r2SCAN+rVV10 gives a neutral vacancy on the Se sublattice (V_Se) (site 7 of 8) in ordered NbW₀.₅Mo₀.₅Se₄ (No. 1) (24-atom cell, from the pure elements) a defect formation energy of 2.80 eV.
rVV10 gives Nb2S (P4/nmm) a density of states within about 0.4 eV of the Fermi level of 0.627 states/eV per atom.
r2SCAN predicts that a neutral vacancy on the Ag sublattice (V_Ag) (next to 4 Ag and 6 Al) in YAg₅Al₇ (No. 5) (26-atom cell) has a density of states within about 0.4 eV of the Fermi level of 0.256 states/eV per atom.
vdW-DF2 gives Rh₆PtGa (No. 12) a density of states within about 0.4 eV of the Fermi level of 1.237 states/eV per atom.